Calculated properties

YGa2AlN4 (space group No. 35) by MACE-MPA-0+D3(BJ) (machine-learned potential) => volume per atom 13 Å^3/atom
half-Heusler ScAuSn (space group No. 216) by GGA-PBE (remark: doubtful: the gap is so narrow that the bands may be crossed or inverted) => calculated band-gap energy 0.1 eV
TaInSe2 (space group P-6m2), (11-20) surface, 5.1 Å film by GGA-PBEsol (remark: doubtful) => mean density of states in a window of roughly ±0.2 eV centred on EF 0.640 states/eV per atom
Ti2NbN3 (0 0 1) (space group No. 139), 12.8 Å thick by r2SCAN+rVV10 => mean density of states in a window of roughly ±0.2 eV centred on EF 0.480 states/eV per atom